Calculated properties

Within HSE06 hybrid DFT, a vacancy of O next to a vacancy of Zr in monoclinic ZrO2 (P21/c) (charge -1, spin 1/2, on the O site with 3 Zr at a mean 2.09 Å, about C1 symmetry, nucleus: Zr with 7 O at 2.05 to 2.27 Å, 4.63 Å from the atom with the most spin) (remark: this charge is never the stable one; the isotropic part is numerically unsure by about 3 MHz; the isotropic part lacks core polarization) is found to have an A(⁹¹Zr) principal value (smallest in magnitude) of -1.43 MHz, a ⁹¹Zr principal hyperfine coupling constant of intermediate magnitude of -1.43 MHz and an A(⁹¹Zr) principal value (largest in magnitude) of -3.88 MHz.